DFT results

| Crystal | System | Theory | Result |
|---|---|---|---|
| (0001) surface of ruthenium, initially bare, with 5.3 oxygen atoms added per square nanometer | recoil ejection of O from the surface, 5.67 eV primary knock-on atom O in the topmost position, 3 O–Ru bonds to the slab, directed along the normal toward vacuum, 0.76 nm² cell, 0 K, one simulation | r²SCAN molecular dynamics | restoring force on the oxygen atom at t = 6.82 fs 4.57 eV/Å; restoring force on the oxygen atom at t = 15.82 fs 2.60 eV/Å; restoring force on the oxygen atom at t = 29.09 fs 1.22 eV/Å; restoring force on the oxygen atom at t = 43.62 fs 0.50 eV/Å; restoring force on the oxygen atom at t = 64.62 fs 0.26 eV/Å |
| chlorinated monoclinic HfO2(-111) (2.3 terminal Cl nm⁻², 6.9 bridging Cl nm⁻²) | recoil ejection of O from the surface, individual trajectory of oxygen recoiling perpendicularly outward from 3.14 Å below the slab's highest atom, initial kinetic energy 13.65 eV, 4 O–Hf bonds to the surface, 0 K, 1.31 nm² cell | r²SCAN molecular dynamics | restoring force on the oxygen atom at t = 96.44 fs 0.08 eV/Å |
| fluorinated wurtzite ZnO(0001), with 5.6 bridging F per nm² | recoil ejection of O from the surface, individual trajectory of oxygen recoiling perpendicularly outward from 1.69 Å below the slab's highest atom, initial kinetic energy 8.959 eV, 4 O–Zn bonds to the surface, 0 K, 1.08 nm² cell | r²SCAN molecular dynamics | restoring force on the oxygen atom at t = 58.63 fs 0.57 eV/Å; restoring force on the oxygen atom at t = 76.62 fs 0.31 eV/Å |